DFT results

The (112) surface of NbMoMn4AlSn (P4/mmm) was studied in r2SCAN+rVV10, where its electron work function equals 4.48 eV. Within r2SCAN meta-GGA, LaCmAu2 (Pmmn) is found to have a density ρ of 12.24 g/cm^3, an E_hull (compound itself excluded from the hull) of 9 meV atom⁻¹, a cohesive energy of 4.49 eV per atom and a DOS(E_F) of 0.65 per eV per atom. Within r2SCAN+rVV10, CoGaSe3 (P-3m1, trigonal) is found to have a ΔE_f of -0.46 eV per atom. CrLi4NbO12W2 (P1, triclinic) was studied in a test of r2SCAN+U's magnetic order (no splitting calculated), where its average altermagnetic splitting ⟨ΔE⟩ from HSE06 equals 0.000 eV. Ga2HfO3 (Cmcm) was studied in r2SCAN meta-GGA, where its ΔE_f equals -2.04 eV per atom. Within r2SCAN meta-GGA, Ti2NbCr3Si3 (Amm2) is found to have a net magnetization of 0.58 Bohr magnetons per atom. Within r2SCAN+U, Fe2O3 (P1, triclinic) is found to have a density ρ of 5.01 g/cm^3 and an E_hull (compound itself excluded from the hull) of 77 meV atom⁻¹. In the lab, Fe2O3 (R-3c) shows a density of 5.12 g/cm³ (given as specific gravity). BaN3NbSn (I4mm, tetragonal) was studied in r2SCAN meta-GGA, where its density ρ equals 5.48 g/cm^3, its E_hull (compound itself excluded from the hull) equals 89 meV atom⁻¹ and its cohesive energy equals 5.15 eV per atom. CrP4 (P2_1/c, monoclinic) was studied in r2SCAN+rVV10, where its mean atomic volume equals 16.0 Å³/atom. Within DFT (r2SCAN), kalsilite-type FeKO4Si (start: r²SCAN) is found to have an energy gap E_g of the r²SCAN calculation used as input to G₀W₀ of 2.70 eV. Within HSE06 hybrid DFT, BaNi6Cr6GeO18 (R-3) is found to have a site magnetic moment (max.) of 2.42 μB, a magnetization of 0.00 T and an energy of the lowest non-ferromagnetic order relative to the ferromagnetic state of -26 meV per magnetic atom. Cs5Ag5ZnAs4 (P21/m) was studied in r2SCAN+rVV10, where its density ρ equals 5.05 g/cm^3, its E_hull (compound itself excluded from the hull) equals 37 meV atom⁻¹ and its cohesive energy equals 2.64 eV per atom. Within r2SCAN+U, V2MoO5 (C2/c) is found to have a density ρ of 5.41 g/cm^3, an E_hull (compound itself excluded from the hull) of 14 meV atom⁻¹ and a DOS(E_F) of 0.08 per eV per atom. Within r2SCAN meta-GGA, NdMnN2 (Pmmn) is found to have a decomposition energy per N2 released of 2.52 eV per molecule and a first-step weight loss due to N2 release of 1.2 %. The (11-1) surface of Co6Al19 (C2/m) (no spin) was studied in r2SCAN meta-GGA, where its electron work function equals 4.22 eV. BaCs12I14 (R-3, rhombohedral) was studied in r2SCAN meta-GGA, where its B_0 equals 11 GPa.